Calculated properties

- ordered ZnS₀.₅Se₀.₅ (R3m, rhombohedral): PBEsol+U V/N 20.3 Å³/atom
- CoPt₂Pd₂ (I4mm, tetragonal): EAM (force field) arithmetic mean of the Voigt and Reuss shear moduli 66.54 GPa, aggregate Young's modulus Y (VRH) 183.3 GPa, elastic stiffness constant C11 361.1 GPa, elastic stiffness constant C12 179.2 GPa, elastic stiffness constant C13 220.1 GPa, elastic stiffness constant C33 283.2 GPa
- scheelite-type sodium bismuth tungstate (I4̄, tetragonal): DFT-LDA (remark: doubtful: it includes the strain energy of another functional's geometry) formation energy from the elements -2.27 eV/atom
- LiHfPtGa (F4̄3m, cubic): MACE-MPA-0 (machine-learned potential) V/N 15.5 Å³/atom